Within rev-vdW-DF2, the reaction AlH3(N(CH3)3)* → AlH2(N(CH3)3)* + H* on Al-terminated RuAl(100) precovered with 5.6 Cl per nm² (1.07 nm² cell) (remark: this method missed its lab check on clean surfaces' barriers; the search may have missed a lower arrangement of the layer; any barrier to entering the layer is left out) is found to have an ETS − E(gas-phase reactant) of -2.57 eV.

Chromium impurity on a germanium site at a pure-edge Lomer dislocation in germanium [Fd3̄m, No. 227] (Burgers vector 1/2⟨110⟩, line along ⟨110⟩, glide plane (001), core structure: 5/7 ring, one defect per 16.1 Å of line) was studied in r²SCAN (remark: the crystal between the cell's cores is strongly sheared), where its nearest-neighbour distance of Cr in the bulk, charge state 0 equals 2.45 Å, its net charge on the chromium atom from Löwdin population analysis, for the bulk defect with total charge 0 equals 0.78 e, its Hirshfeld magnetic moment of Cr in the bulk in charge state 0 equals 3.06 μB and its defect-induced volume change upon relaxation in the bulk, charge 0 equals 1.4 Å3.

Within r²SCAN, an additional F atom in a-Hf₄₁Si₁₁N₄₈ (in one cell, at the highest saddle of the easiest endless path, with nearby atoms Hf 2.04, Hf 2.20, Hf 2.27, N 2.31 Å away, without zero-point energy) (remark: not checked against measurements; for H in metallic glasses such barriers are mostly above the measured ones; a learned potential made the glass) is found to have a per-atom permeation barrier relative to gaseous F₂ of -2.68 eV and a diffusivity activation energy (Ea) of 2.30 eV.

Within rev-vdW-DF2//r²SCAN+rVV10, the reaction OH* + H2S → SH* + H2O (surface group's replacement) on hydroxylated wurtzite ZnO(0001) with 5.6 bridging OH/nm² (1.08 nm² cell) (remark: not checked against measurements; a barrierless path may exist; a higher saddle may lie on the way; other bonds change too; the polar slab has an unscreened field; the product isn't quite the equation's; the saddle covers only a later part of the step) is found to have an overall reaction barrier, maximum energy rise from any state to a subsequent state, including product desorption of 0.86 eV.